DFT results

carbon in Fd-3m, Mg_{C}–Mg_{C} pair, charge -2, atom: Mg with 9 C at 1.82 to 2.11 Å and 1 Mg at 2.12 Å, part of the defect by PBEsol ΔSCF on r2SCAN geometries (remark: such values missed their lab check, which had only other elements; one k-point can split like atoms by about 0.3 eV; the frozen core may make Mg's shifts 10 to 20% too large) => Mg 2p BE shift referenced to the magnesium-on-carbon defect with charge -2 2.66 eV
monoclinic hafnium(IV) oxide, Mg_{Hf}–Cu_{i} pair, charge -1, atom: Mg with 6 O at 1.99 to 2.40 Å and 1 Cu at 2.41 Å, part of the defect by HSE06 ΔSCF on r2SCAN geometries (remark: such values missed their lab check, which had only other elements; the frozen core may make Mg's shifts 10 to 20% too large) => Mg 2p BE shift referenced to the magnesium-on-hafnium defect with charge -2 0.06 eV